Simulation summary

InGa3Te2Se2 (space group P3m1), +2% uniaxial strain along [0001]
functional: HSE06@PBE
theoretical smallest direct gap: 0.537 eV

NaAg2 (space group Fd-3m)
functional: DFT (PBE)
a: 8.018 angstrom
calculated density: 6.154 g/cm³
⟨d_NN⟩: 2.998 angstrom
experiment: a = 7.91 Å (MgCu2 type)

TiMoN₂ (space group P6̄m2, #187)
functional: PET-MAD-S 1.6 (machine-learned potential)
remark: without LO-TO splitting
highest Γ-point phonon frequency: 603 cm-1

Fe₆As₂P (space group Imm2, #44)
functional: DFT (PBE)
volume: 12 Å³ per atom

anatase-type SnO₂
functional: DFT-LDA
calculated density: 6.214 g/cm³
⟨d_NN⟩: 2.045 angstrom
a: 3.977 angstrom
cell length c: 10.18 angstrom
mean distance between the tin site and the 6 closest atoms: 2.053 angstrom
experiment: SnO2 (tetragonal, hexagonal or orthorhombic): density 6.95 g/cm³

LaYAl₂O₆ (space group P4/mmm, #123), +2.25% [110]/[001] shear strain
functional: HSE06@PBE
theoretical VBM–CBM gap: 4.8 eV

Ga₅AlN₆ (space group R3, #146)
functional: PET-OMat-S (machine-learned potential)
E_form: -0.7 eV per atom

VSnTiSe₆ (space group P3m1, #156)
functional: MACE-MPA-0 (machine-learned potential)
remark: doubtful: it includes the strain energy of another functional's geometry
E_form: -0.7 eV per atom

ordered Mg₀.₄Zn₀.₆O (space group Imm2, #44)
functional: r2SCAN meta-GGA
remark: doubtful: it includes the strain energy of another functional's geometry
E_form: -2.2 eV per atom

TiAs (space group Fm3̄m, #225), ε_biax = -4.5% in the (001) plane, all other strains zero
functional: DFT-LDA
density of states within about 0.2 eV of the Fermi energy: 0.706 states/eV per atom
average v_F: 4.669 10⁵ m/s

WTiO₄ (space group Cmmm, #65), P = 8 GPa
functional: RPBE
density of states within about 0.2 eV of the Fermi energy: 0.614 states/eV per atom

ordered In₀.₅Al₀.₅As₀.₈₇₅Sb₀.₁₂₅ (space group Pm, #6), ε_biax = +1% in the (001) plane, all other strains zero
functional: DFT (PBE)
⟨d_NN⟩: 2.564 angstrom
shortest In–neighbor distance in the first coordination shell: 2.657 angstrom
largest In–ligand distance in the first coordination shell: 2.832 angstrom

LaBiFe₂O₆ (space group R32, #155), ferromagnetic order
functional: LAK
density of states within about 0.2 eV of the Fermi energy: 0.219 states/eV per atom
spin polarization around the Fermi energy: -14.51 %
maximum local spin moment: 4.100 μB

PrBiSe₂Cl₂ (space group P4mm, #99)
functional: LDA (VWN)
net spin moment: 0.3 μB per atom

LaSb₂CoO₆ (space group R3, #146), P = 7.5 GPa
functional: DFT (PBEsol)
density of states within about 0.2 eV of the Fermi energy: 0.588 states/eV per atom
spin polarization around the Fermi energy: -41.27 %
maximum local spin moment: 2.387 μB

InB₂Sb₃ (space group P3m1, #156)
functional: DFT (PBE)
E_form: 0.4 eV per atom